DFT (PBEsol) gives TlBi (R-3m) an E<sub>f</sub> of 0.0 eV per atom.
DFT (r2SCAN) predicts that W<sub>6</sub>C<sub>5</sub> (C2/m) (remark: doubtful: it includes the strain energy of another functional's geometry) has an E<sub>f</sub> of 0.1 eV per atom.
DFT (PBE) gives Sr<sub>2</sub>TiRuO<sub>6</sub> (P4/mcc) an E<sub>f</sub> of -2.5 eV per atom.
SevenNet-0 (machine-learned potential) predicts that AlBNAs (P3m1) has an E<sub>f</sub> of -0.5 eV per atom.
DFT (PBEsol) gives Ga<sub>2</sub>Al<sub>2</sub>GeO<sub>8</sub> (C2/m) an E<sub>f</sub> of -2.4 eV per atom.
PET-OMat-S+D3(BJ) (machine-learned potential) gives PbSnI<sub>6</sub> (R3) an E<sub>f</sub> of -0.8 eV per atom.
PET-OMat-S (machine-learned potential) predicts that Ga<sub>5</sub>AlP<sub>3</sub>Sb<sub>3</sub> (R3) has an E<sub>f</sub> of -0.2 eV per atom.
PBE+U gives LiMnF<sub>4</sub> (Pbcn) an E<sub>f</sub> of -2.9 eV per atom.
vdW-DF gives RuSnSr2O6 (I4/m) an E<sub>f</sub> of -2.2 eV per atom.
DFT (PBEsol) gives MnCoNi6 (R-3m) an E<sub>f</sub> of 0.1 eV per atom.
PET-OMAD-S+D3(BJ) (machine-learned potential) gives ScGaN2 (R-3m) an E<sub>f</sub> of -1.2 eV per atom.
PBE+D3(BJ) predicts that NbW<sub>3</sub>SSe<sub>7</sub> (P3m1) has an E<sub>f</sub> of -0.7 eV per atom.